DFT results

We ran HSE06 on a B monovacancy paired with antisite N on the B sublattice (V_{B}–N_{B}) in h-boron nitride (No. 194) (at the measured lattice, charge -2, spin 1/2, about C1 symmetry, nucleus: N with 3 B at 1.43 to 1.46 Å, 2.85 Å from the atom with the most spin) and found that its ¹⁴N isotropic hyperfine coupling constant is 0.73 MHz, its nitrogen-14 anisotropic hyperfine parameter (A∥ − a)/2 is 1.69 MHz, its ¹⁴N NQCC is 0.22 MHz, its η is 0.84, its net unpaired spin inside the atomic Voronoi polyhedron is 0.031 electrons and its spin-up minus spin-down s occupation in the atom's PAW sphere is 0.001 electrons.
We ran HSE06 on Sc on Al's site next to a vacancy of Al in wurtzite AlN (P63mc) (charge -1, spin 1, about Cs symmetry, nucleus: N with 3 Al at 1.87 to 1.89 Å, with the most spin, mean of 2 alike) and found that its ¹⁴N isotropic hyperfine coupling constant is 15.1 MHz, its nitrogen-14 anisotropic hyperfine parameter (A∥ − a)/2 is 18.4 MHz, its ¹⁴N NQCC is 5.35 MHz, its η is 0.03, its net unpaired spin inside the atomic Voronoi polyhedron is 0.810 electrons and its spin-up minus spin-down s occupation in the atom's PAW sphere is 0.021 electrons.
We ran r²SCAN on HSE06 geometries on Be replacing Ga paired with Be replacing Ga (Be_{Ga}–Be_{Ga}) in gallium(III) nitride (charge -1, spin 1/2, about Cs symmetry, nucleus: N with 1 Be at 1.83 Å and 3 Ga at 1.93 Å, 2.76 Å from the atom with the most spin) (remark: in a test radical the isotropic part was over 25% off the all-electron value) and found that its ¹⁴N isotropic hyperfine coupling constant is 14.1 MHz and its nitrogen-14 anisotropic hyperfine parameter (A∥ − a)/2 is 3.60 MHz.
We ran r²SCAN on HSE06 geometries on antisite Si on the N sublattice paired with Mg replacing Si (Si_{N}–Mg_{Si}) in beta-silicon nitride (No. 176) (charge -2, spin 1/2, on the N site with 3 Si at a mean 1.74 Å, about Cs symmetry, nucleus: N with 2 Si at 1.65 to 1.66 Å and 1 Mg at 1.95 Å, 2.8 Å from the atom with the most spin, mean of 2 alike) (remark: in a test radical the isotropic part was over 25% off the all-electron value) and found that its ¹⁴N isotropic hyperfine coupling constant is 15.1 MHz and its nitrogen-14 anisotropic hyperfine parameter (A∥ − a)/2 is 2.81 MHz.